DFT results

Compound, Method, Remark, "out-of-plane migration barrier through the layer, starting at the deepest site [eV]"
"one W atom on free-standing pristine monolayer WSe2 in the 1H phase, under 2% biaxial tension", r²SCAN+rVV10, not checked against measurements; the top is a crossing of two electronic states; assumes that the spin changes freely; a lower state that displaces an atom of the sheet isn't counted, 3.05